Calculated properties

Rb3Pb4F12 (Im-3) by r²SCAN -> occupation n_4p per Rb atom 6.0, EF-referenced center of mass of the occupied Rb 4p partial DOS -9.39 eV, occupation n_6s per Pb atom 1.8, EF-referenced center of mass of the occupied Pb 6s partial DOS -5.15 eV, occupation n_6p per Pb atom 0.7, EF-referenced center of mass of the occupied Pb 6p partial DOS -4.13 eV
La₄P₃ (I4̄3d, No. 220) by r²SCAN+rVV10 -> occupation n_5d per La atom 2.2, occupation n_4f per La atom 0.2, EF-referenced center of mass of the occupied La 4f partial DOS -1.96 eV, occupation n_3p per P atom 3.7, EF-referenced center of mass of the occupied P 3p partial DOS -2.74 eV
Y₂Rh₅Al₂Sn (P4/mbm, No. 127) by r²SCAN -> occupation n_4d per Y atom 2.0, EF-referenced center of mass of the occupied Y 4d partial DOS -2.81 eV, occupation n_4d per Rh atom 8.5, EF-referenced center of mass of the occupied Rh 4d partial DOS -2.62 eV, occupation n_3p per Al atom 2.0, EF-referenced center of mass of the occupied Al 3p partial DOS -3.43 eV
Ca₂VIr₃ (P6₃/mmc, No. 194) by r²SCAN -> occupation n_3d per V atom 3.9, EF-referenced center of mass of the occupied V 3d partial DOS -2.15 eV, occupation n_5d per Ir atom 8.2, EF-referenced center of mass of the occupied Ir 5d partial DOS -2.74 eV
RbK₂LuV₂O₈ (P3̄m1, No. 164) by r²SCAN -> occupation n_4f per Lu atom 14, VBM-referenced center of mass of the occupied Lu 4f partial DOS -1.37 eV, occupation n_3d per V atom 3.0, VBM-referenced center of mass of the occupied V 3d partial DOS -2.80 eV, occupation n_2p per O atom 4.9, VBM-referenced center of mass of the occupied O 2p partial DOS -1.72 eV
CaYMg₂ (P4/mmm, No. 123) by r²SCAN -> occupation n_4d per Y atom 2.6, EF-referenced center of mass of the occupied Y 4d partial DOS -0.96 eV
ScRuGa₅ (P4/mmm, No. 123) by r²SCAN -> occupation n_4p per Ga atom 2.0, EF-referenced center of mass of the occupied Ga 4p partial DOS -3.79 eV
MgZn₃Al₃ (P6₃/m, No. 176) by r²SCAN -> occupation n_3d per Zn atom 10, EF-referenced center of mass of the occupied Zn 3d partial DOS -7.99 eV, occupation n_3p per Al atom 2.6, EF-referenced center of mass of the occupied Al 3p partial DOS -4.36 eV